Computed values

[r²SCAN] Al1 Be1 Li1 S4 Zn1(110) surface (I-4, No. 82): surface energy per unit area = 0.63 J m⁻²
[r²SCAN+rVV10] silver indium fluoride AgInF6 (R-3, No. 148): ΔH_f = -1.97 eV/atom
[r²SCAN+rVV10] B3 K1 Li1 Si1 (R-3m, No. 166): net magnetization = 0.00 Bohr magnetons per atom
[r²SCAN] intermetallic HfPt3 (P6_3/mmc, No. 194), neutral V_Hf: total magnetic moment difference (cell with one vacancy minus perfect cell) = 0.00 μ_B
[r²SCAN+rVV10] As4 Be1 Ge2 Zn1 (I-42m, No. 121): bulk modulus B = 76 GPa
[GGA-PBEsol] intermetallic Hf2In4Sn (P4/mbm, No. 127): atomic volume = 22.6 Å^3/atom
[r²SCAN] CaIrO3 (C2/m): density ρ = 7.47 g/cc, energy above the lowest-energy combination of other phases = 109 meV/atom, cohesion energy = 5.34 eV/atom, electronic density of states at the Fermi level N(E_F) = 0.22 per eV per atom
[vdW-DF-cx] TaS2 (tantalum(IV) sulfide) (P-62c, No. 190): density ρ = 6.86 g/cc, energy above the lowest-energy combination of other phases = 16 meV/atom, electronic density of states at the Fermi level N(E_F) = 0.75 per eV per atom [lab value: TaS2 (trigonal): density = 7.1 g/cm³ (powder, pyknometric)]
[GGA-PBEsol] Ba2LaIn4B4N4 (P-6m2): density ρ = 5.30 g/cc, energy above the lowest-energy combination of other phases = 108 meV/atom, electronic density of states at the Fermi level N(E_F) = 0.39 per eV per atom
[r²SCAN] Be1 Lu12 O42 S1 Zr10 (Cm, No. 8): net magnetization = 0.00 Bohr magnetons per atom
[r²SCAN+rVV10] potassium scandium sulfide KSc3S5 (Pnma, No. 62): net magnetization = 0.00 Bohr magnetons per atom
[r²SCAN] intermetallic CoGaAl (Pnma, No. 62): ΔH_f = -0.26 eV/atom
[r²SCAN] Al8 Nd3 O48 Sr13 Ta8 (F-43m, No. 216), neutral V_O (remark: 4f moments left out): total magnetic moment difference (cell with one vacancy minus perfect cell) = 0.08 μ_B
[HSE] Ge3 O9 Sc2 (R-3c, No. 167): calculated min. direct gap = 3.61 eV, calculated band gap with SOC = 3.57 eV, density ρ = 4.59 g/cc, energy above the lowest-energy combination of other phases = 271 meV/atom
[the study of a defect (r²SCAN, against HSE06's band edges)] Ga1 Ge1 N4 P1 (R3, No. 146), Fe_Ga: E_form (mid-gap Fermi level, growth conditions favoring the defect) = 1.40 eV
[r²SCAN] intermetallic Sc3Mn18Sn19 (Cm, No. 8): ΔH_f = -0.07 eV/atom